ScSF in P4/nmm, no spin by GGA-PBE → density 3.81 g/cm³, cohesive energy 5.47 eV/atom